First-principles data

With DD-r2SCANH with spin-orbit coupling, we obtain for tetragonal hafnia an excess of the least direct gap over the band gap by DD-r2SCANH of 0.07 eV. Calculations on PbHfO4 (P2/c) with DD-r2SCANH with spin-orbit coupling yield an excess of the least direct gap over the band gap by DD-r2SCANH of 0.14 eV. With DD-r2SCANH, we obtain for monoclinic boron carbide (B4C) (#8) an excess of the least direct gap over the band gap by DD-r2SCANH of 0.31 eV. Calculations on trigonal Nb2LuRb2CsO8 (#164) with DD-r2SCANH with spin-orbit coupling yield an excess of the least direct gap over the band gap by DD-r2SCANH of 0.07 eV. With DD-r2SCANH with spin-orbit coupling, we obtain for monoclinic GaIn4N5 (#4) an excess of the least direct gap over the band gap by DD-r2SCANH of 0.00 eV.